{"compound": "Ru2TiGe", "space_group": "P4/mmm", "method": "DFT-r2SCAN", "nearest-neighbour bond length d(Ru–Ge) [angstrom]": 2.62, "nearest-neighbour bond length d(Ru–Ti) [angstrom]": 2.62}
{"compound": "C2H6F3NOSi", "space_group": "P21/c", "method": "r2SCAN+rVV10", "theoretical bandgap [eV]": 6.22}